With PET-OMat-S+D3(BJ) (machine-learned potential), we obtain for AgCu7O4 (R-3m) (uniaxial strain ∥ [1-100]: -4.5%) an elastic strain energy of 0.424 meV atom⁻¹ and a uniaxial stress (+ tensile, − compressive) of -0.506 GPa.

With GGA-PBE, we obtain for Cu3In2ScO6 (C2/m) a calculated minimum vertical band gap of 1.462 eV.

Calculations on Co2PdFe (P21/m) with MACE-MPA-0 (machine-learned potential) yield a volume of 13 Å³ per atom.

With GW (G₀W₀@PBE), we obtain for GeSi2O6 (C2) a calculated electronic band gap of 7.8 eV.

Calculations on HfZrSi2O8 (I-4m2) (ε_biax = +1.6% in the (001) plane) with optB88-vdW yield a calculated electronic band gap of 4.6 eV.

Calculations on WCu (R-3m) (in the unit cell of WNi) with GGA-PBE yield a near-Fermi-level density of states (DOS, window half-width ≈ 0.2 eV) of 0.617 states/eV per atom and a mean Fermi velocity ⟨v_F⟩ of 5.656 10⁵ m/s.

Calculations on Ga2B2N3As (Pmm2) (under 6 GPa pressure) with HSE06@PBE yield a calculated electronic band gap of 1.8 eV.

With PET-OMat-S (machine-learned potential), we obtain for GaB3N2As2 (R3m) an enthalpy of formation of -0.1 eV atom⁻¹.